| formula | space group | system | theory | remark | result |
|---|---|---|---|---|---|
| amorphous indium gallium zinc oxide with an atomic ratio of In:Ga:Zn = 2:1:2 | - | O atom (bonded to 1 Ga and 3 Zn; 3.11 Å from the defect) at interstitial H (charge +1; as a hydroxyl; nearest metals Ga at 2.4 Å, In at 2.4 Å, In at 2.7 Å, Zn at 2.8 Å and Zn at 3.0 Å) | LAK on r²SCAN geometries | such values missed their lab check; a learned potential made the glass | nuclear quadrupole coupling constant C_Q of ¹⁷O 1.55 MHz |
| H₃PO₄-induced Si–N bond rupture in SiH₃–NHSiH₃ (a model compound for polysilazane or hydrogen-rich nitride) in aqueous media | - | 3 additional explicit water molecules, 1 M etchant, direct pathway without adduct formation | ωB97M-V/SMD//B3LYP-D4 | this method missed its lab check | electronic energy of the pre-reaction complex with respect to the separated reactants -27.7 kJ/mol; electronic energy of the transition state relative to the separated reactants (Si-O forms and Si-N breaks) -18.2 kJ/mol; relative electronic energy of the product complex (separated reactants set to zero) -87.9 kJ/mol |
| Pb2ZrTiO6 | R3m | Ge on Pb's site, on the 3a site with 9 O neighbours at a mean 2.77 Å | DFT (r2SCAN) | this charge state isn't settled | minimum Ge–O interatomic distance in charge state +2 1.81 angstrom; displacement of Ge from the lattice site in charge state +2 1.54 angstrom; minimum Ge–O interatomic distance in charge state 0 1.95 angstrom; displacement of Ge from the lattice site in charge state 0 0.56 angstrom |
| aqueous cleavage of the Si-O bond of Si(OH)2-O in the ring Si(OH)2O(SiH2O)4 (a cluster model of SiO2) by HF with H3O⁺ | - | 3 extra explicit H2O, [preassociated etchant] = 1 M, associative alternative to the lowest-energy path found | PBE0-D3(BJ)/SMD//B3LYP-D4 | this method missed its lab check | largest free energy barrier at 25 °C measured from the reactants or any preceding minimum 69.3 kJ/mol |
| (O₂)_i in a-GaZnO (Ga:Zn = 1:5) | - | referenced to O₂ gas with the Fermi level at the bottom of the conduction band, in the configuration beside a void that for defect charge 0 is triplet O₂, one oxygen atom bonded to no metal and the other to zinc at 2.38 Å | hybrid DFT (HSE06) | a learned potential made the glass; not checked against measurements, and a related check on crystals missed; without dispersion; one site in one model | formation energy of the defect in the 0 charge state 0.58 eV; formation energy of the defect in the -1 charge state -0.66 eV |
| amorphous In-Ga-Zn oxide (In:Ga:Zn = 5:1:6) | - | O vacancy (charge +1; the missing O was bonded to 1 In and 3 Zn; nearest metals In at 1.6 Å, Zn at 2.0 Å, Zn at 2.2 Å, Zn at 2.6 Å and Zn at 3.0 Å) | DFT (r2SCAN) | not checked against measurements; a learned potential made the glass; this form is never the stable one in HSE06 | rms width of the whole ESR spectrum from In, Ga and H hyperfine coupling 268.7 mT; square root of the second central moment of the full EPR spectrum due to In, Ga and H hyperfine interactions without the nucleus contributing most 8.3 mT; normalized participation ratio of the spin density (~160-atom cell) 0.061 |
| amorphous Ta₂O₅ with 4.7 OH per 100 Å² of surface | - | reaction O-H* + MoO2Cl2 → O-MoO2Cl* + HCl at a full inhibitor layer of bis(dimethylamino)dimethylsilane (bound by SiMe2(NMe2)2 + H* → SiC4H12N* + C2H7N; 3.1 per nm²), less one molecule per cell,, 1.27 nm² supercell | rev-vdW-DF2//r²SCAN+rVV10 | not checked against measurements; one patch of a glass that a learned potential made; the slab has a lower form | ΔETS (vs. separated reactants) 0.06 eV; Ea from the adsorbed state 0.46 eV; shift of the transition-state energy by the inhibitor, inhibited less uninhibited surface, each at its best site 1.20 eV; reaction energy from the separated reactants to the adsorbed products -0.40 eV; E(separated products) − E(separated reactants) -0.17 eV |
| Mo(CO)₆ adsorbed on the Mo(111) surface | - | - | detailed balance with unit sticking on RPBE//rev-vdW-DF2 | the same calculation in rev-vdW-DF2 missed its lab check on binding energies | common logarithm of the desorption rate coefficient k_des in s⁻¹ at 200 °C 0.3; common logarithm of the desorption rate coefficient k_des in s⁻¹ at 300 °C 3.7; common logarithm of the desorption rate coefficient k_des in s⁻¹ at 400 °C 6.1 |